Computed values

At the GGA-PBEsol level, titanium molybdenum germanide (TiMoGe₄) (space group P2/c, #13) shows a DOS near E_F (about ±0.4 eV) of 0.474 states/eV per atom.
At the r2SCAN+D3(BJ)-ATM level, potassium tantalum oxide (K₃TaO₈) (space group I-42m, #121) (+1.5% biaxial strain in the (001) plane) shows a minimum optical phonon frequency ω_min at the Γ point (imaginary modes negative) of 44.94 cm-1, an orientationally averaged electronic relative permittivity ε_r,∞ of 2.604, a static refractive index n(0) averaged over directions of 1.614 and a signed birefringence (n_ε − n_ω) of 0.021.
According to DFT-LDA, GeBiGaTe₄ (space group R3m, #160) (remark: doubtful: it includes the strain energy of another functional's geometry) has a heat of formation of -0.15 eV/atom.
At the PBE+D3(BJ) level, Sn2S3Se (space group Pm) (on the lattice of W2S3Se) shows a DOS near E_F (about ±0.2 eV) of 0.333 states/eV per atom.